Computed values

r²SCAN+rVV10 gives the (104) Zn3WO6 surface (I-42m, #121) a semilocal ionisation energy of 7.39 eV and a semilocal electron affinity of 5.11 eV.
r²SCAN+rVV10 gives the (010) surface of BiO(IO3) (Pca21) a semilocal ionisation energy of 6.20 eV and a semilocal electron affinity of 3.38 eV.
r²SCAN+rVV10 gives the (101) HgCdGeS4 surface (I-4, #82) a semilocal ionisation energy of 6.68 eV and a semilocal electron affinity of 4.65 eV.
r²SCAN+rVV10 predicts that the (101) surface of CrSn2O4(PO4)2 (P-1) has a semilocal ionisation energy of 9.04 eV and a semilocal electron affinity of 6.61 eV.